Computed values

| Formula | Space group | System | Method | Remark | Result |
|---|---|---|---|---|---|
| intermetallic Pt₃Hg | Pm-3m, cubic | (111) surface, 4.6 Å film | r2SCAN | - | surface formation energy 1.21 J m⁻² |
| hexagonal GaN | - | (10-10) surface, 11.2 Å film | PBEsol | doubtful: it includes the strain energy of another functional's geometry | surface formation energy 1.86 J m⁻² |
| intermetallic W₂Mo₅ | R-3m, rhombohedral | (0001) surface, 19.0 Å film | EAM (force field) | - | surface formation energy 2.73 J m⁻² |
| intermetallic NaPb | P4/mmm, tetragonal | (110) surface, 11.9 Å film | r2SCAN | - | workfunction 3.06 eV |
| ordered TiGa₀.₅Al₀.₅ | Pmmm, orthorhombic | - | PBE | - | a-axis length 2.823 Å; unit cell dimension b 4.032 Å; c 5.614 Å |
| NaAg₃I₄ (sodium silver iodide) | P-43m, cubic | - | r2SCAN | - | m_e* 0.25 mₑ |
| intermetallic CoCu | C2/m, monoclinic | - | PET-OMat-S (machine-learned potential) | - | softest optical mode frequency at q = 0 (negative if unstable) 111.8 1/cm |
| MnNiCl₄ (manganese nickel chloride) | - | nanosheet | revPBE | - | largest on-site spin moment 4.650 μ_B |
| Bi₂Ge₂Se₅ | P-3m1, trigonal | nanosheet, 1 layer | LDA | doubtful: it includes the strain energy of another functional's geometry | formation enthalpy -0.27 eV atom⁻¹ |
| MgCd₂ZnS₄ (magnesium cadmium zinc sulfide) | P3m1, trigonal | neutral S-site vacancy (V_S) (next to 1 Cd and 3 Mg), 32-atom cell, from the pure elements | AM05 | doubtful: it includes the strain energy of another functional's geometry | formation energy 3.35 eV |
| CHf₃N₅Zr₃ | Cm, monoclinic | neutral C-on-N antisite defect (C_N) (site 5 of 5), 36-atom cell, from the pure elements | PBE | - | formation energy 1.89 eV |
| GeSiSn | P3m1, trigonal | neutral Ge-on-Si antisite defect (Ge_Si) (next to 3 Ge and 1 Sn), 24-atom cell | r2SCAN+D3(BJ) | doubtful | electronic DOS in a window of about ±0.4 eV centered on the Fermi energy 0.047 states/eV per atom |